{"formula": "Ba2Pd2Cu", "sg": "Immm", "xc": "DFT (r2SCAN)", "mean atoms-in-molecules (AIM) charge on Ba [e]": 1.14, "mean atoms-in-molecules (AIM) charge on Pd [e]": -0.95, "mean atoms-in-molecules (AIM) charge on Cu [e]": -0.38}
{"formula": "tetragonal AgSc3Zn2", "sg": "P4/mmm, No. 123", "xc": "DFT (r2SCAN)", "mean atoms-in-molecules (AIM) charge on Sc [e]": 1.48, "mean atoms-in-molecules (AIM) charge on Ag [e]": -1.54, "mean atoms-in-molecules (AIM) charge on Zn [e]": -1.45}
{"formula": "hexagonal MnP2Ti6", "sg": "P-62m, No. 189", "xc": "DFT (r2SCAN)", "mean atoms-in-molecules (AIM) charge on Ti [e]": 1.05, "mean atoms-in-molecules (AIM) charge on Mn [e]": -2.22, "mean atoms-in-molecules (AIM) charge on P [e]": -2.03}
{"formula": "hexagonal Nd2Tl", "sg": "P63/mmc, No. 194", "xc": "DFT (r2SCAN)", "mean atoms-in-molecules (AIM) charge on Nd [e]": 0.96, "mean atoms-in-molecules (AIM) charge on Tl [e]": -1.91}
{"formula": "hexagonal PtTc3", "sg": "P63/mmc, No. 194", "xc": "DFT (r2SCAN)", "mean atoms-in-molecules (AIM) charge on Tc [e]": 0.33, "mean atoms-in-molecules (AIM) charge on Pt [e]": -0.99}
{"formula": "cubic F6InLu", "sg": "Fm-3m, No. 225", "xc": "DFT (r2SCAN)", "mean atoms-in-molecules (AIM) charge on Lu [e]": 2.40, "mean atoms-in-molecules (AIM) charge on In [e]": 2.26, "mean atoms-in-molecules (AIM) charge on F [e]": -0.78}
{"formula": "triclinic MgMn4S6", "sg": "P-1, No. 2", "xc": "DFT (r2SCAN)", "mean atoms-in-molecules (AIM) charge on Mg [e]": 1.69, "mean atoms-in-molecules (AIM) charge on Mn [e]": 1.31, "mean atoms-in-molecules (AIM) charge on S [e]": -1.16}
{"formula": "rhombohedral Cu3Pd3Pt", "sg": "R-3, No. 148", "xc": "DFT (r2SCAN)", "mean atoms-in-molecules (AIM) charge on Pd [e]": -0.11, "mean atoms-in-molecules (AIM) charge on Pt [e]": -0.44, "mean atoms-in-molecules (AIM) charge on Cu [e]": 0.26}